Calculated properties

## the reaction Ir(CH2CHCHCH2)Cp(g) + 10 H2O(g) → Ir(s) + CH2CHCHCH2(g) + 5 CO2(g) + 25/2 H2(g)
ωB97M-V with measured sublimation enthalpies results
remark: this method missed its lab check
reaction enthalpy at 298 K: 3.34 eV

## reaction of Pt(CH3)2(CO)2 gas with 2 N2O gas to form solid platinum, 4 CO(g), 3 H2(g) and 2 N2(g)
CCSD(T) with measured sublimation enthalpies results
reaction enthalpy at 298 K: -3.99 eV

## net deposition reaction TiI4 (g) + 4 SiH2Cl2 (g) -> TiSi2 (s) + 2 SiI2 (g) + 8 HCl (g)
ωB97M-V with measured sublimation enthalpies and rev-vdW-DF2's formation energy of the solid results
remark: this method missed its lab check
reaction enthalpy at 298 K: 7.77 eV

## reaction Ru(acac)2(CO)2(g) + 1/2 Si2H6(g) → Ru(s) + SiH3OC(CH3)(CHC(CH3)(O))(g) + 7/2 CHCOH(g) + 1/4 O2(g), acac: acetylacetonate
ωB97M-V with measured sublimation enthalpies results
remark: this method missed its lab check
reaction enthalpy at 298 K: 10.04 eV

## reaction of Rh(CH2CHCH2)(CO)2(g) with 4 O2(g) to give Rh(s), 5 CO2(g) and 5/2 H2(g)
CCSD(T) with measured sublimation enthalpies results
reaction enthalpy at 298 K: -18.14 eV

## the reaction TaF5(g) + 13/4 SiH2Cl2(g) → TaSi2(s) + 5/4 SiF4(g) + 13/2 HCl(g)
CCSD(T) with measured sublimation enthalpies and rev-vdW-DF2's formation energy of the solid results
reaction enthalpy at 298 K: 1.40 eV

## the reaction Mo((CH3)3CN)2(N(CH3)2)2(g) + 2/3 Si3H8(g) → MoSi2(s) + 2 (CH3)3CNH2(g) + 2 CH3NCH2(g) + 5/3 H2(g)
ωB97M(2) with measured sublimation enthalpies and rev-vdW-DF2's formation energy of the solid results
remark: the same calculation in ωB97M-V missed its lab check
reaction enthalpy at 298 K: -1.76 eV

## reaction 6 Al(CH3)3(g) + 1/2 [ScI3]2(g) → Al3Sc(s) + 3 AlI(g) + 18 CH3(g)
CCSD(T) with measured sublimation enthalpies and rev-vdW-DF2's formation energy of the solid results
reaction enthalpy at 298 K: 35.27 eV

## reaction Ru(acac)2(CO)2(g) + 3 [AlH(CH3)2]2(g) → RuAl6(s) + 2 CH3CCC(CH3)O(g) + 2 CO(g) + H2(g) + 10 CH3(g) + 2 CH4(g) + 2 H2O(g), acac: acetylacetonate
ωB97M(2) with measured sublimation enthalpies and rev-vdW-DF2's formation energy of the solid results
remark: the same calculation in ωB97M-V missed its lab check
reaction enthalpy at 298 K: 21.30 eV

## the reaction Co(acac)2(g) + 5/3 (CH3)2NNH2(g) → Co(s) + 5/3 CH3NCH2(g) + 5/3 HCN(g) + 4 CO(g) + 13/3 CH4(g), acac: acetylacetonate
ωB97M-V with measured sublimation enthalpies results
remark: this method missed its lab check
reaction enthalpy at 298 K: 2.47 eV

## reaction 4 TiCpCl3(g) + SiHCl3(g) + H2(g) → TiSi(s) + 3 TiCl4(g) + 10 C2H2(g) + 3 HCl(g)
ωB97M-V with measured sublimation enthalpies and rev-vdW-DF2's formation energy of the solid results
remark: this method missed its lab check
reaction enthalpy at 298 K: 24.55 eV

## reaction Co(iPr-amd)2(g) + 4 SiH2Cl2(g) → CoSi2(s) + 2 SiHCl3(g) + 4 CH3CCH(g) + 2 CH3CN(g) + 8 H2(g) + N2(g) + 2 HCl(g), iPr-amd: N,N'-diisopropylacetamidinate
ωB97M-V with measured sublimation enthalpies and rev-vdW-DF2's formation energy of the solid results
remark: this method missed its lab check
reaction enthalpy at 298 K: 10.88 eV

## reaction NiCp(NO)(g) + 2 SiH3CH3(g) → NiSi2(s) + 3/4 CpH(g) + 5/8 C2H2(g) + HCN(g) + CO(g) + 41/8 H2(g)
ωB97M(2) with measured sublimation enthalpies and rev-vdW-DF2's formation energy of the solid results
remark: the same calculation in ωB97M-V missed its lab check
reaction enthalpy at 298 K: 1.58 eV

## W(s) formation from W(CO)6(g) and 6 H2O(g) with 6 CO2(g) and 6 H2(g) as by-products
CCSD(T) with measured sublimation enthalpies results
reaction enthalpy at 298 K: 0.57 eV

## the reaction Cu(P(CH3)3)Cp(g) + 1/2 O2(g) + NH3(g) → Cu(s) + CpH(g) + P(CH3)3(g) + 1/2 N2(g) + H2O(g)
ωB97M(2) with measured sublimation enthalpies results
remark: the same calculation in ωB97M-V missed its lab check
reaction enthalpy at 298 K: -1.66 eV

## reaction Ni(EtCp)2(g) + 11/2 [AlH(CH3)2]2(g) → NiAl3(s) + 2 Al(EtCp)(CH3)2(g) + 6 Al(CH3)3(g) + 11/2 H2(g)
ωB97M-V with measured sublimation enthalpies and rev-vdW-DF2's formation energy of the solid results
remark: this method missed its lab check
reaction enthalpy at 298 K: 0.34 eV